Simulation summary

According to PET-MAD-S 1.6 (machine-learned potential), Mg2ZnAs2P4 in P-42m, No. 111 has an E_form of -0.06 eV per atom.

At the WC level, the (111) surface of cubic SrF2 in Fm-3m (10.2 Å film) shows a VBM depth below vacuum of 7.31 eV. In experiments on SrF2 (Fm-3m), the ionisation energy is 10.96 eV (printed as work function, counted from valence band top).

At the SevenNet-0 (machine-learned potential) level, Cd4SnSiO8 in C2/m, No. 12 shows a bulk elastic modulus of 129 GPa.

At the DFT-PBE level, the (001) surface of scheelite-type BaWO4 in I41/a (12.9 Å film) shows an avg. NN distance r_NN of 1.963 Å, a slab thickness between the outermost nuclei of 11.53 Å and a separation of the closest pair of atoms of 1.786 Å.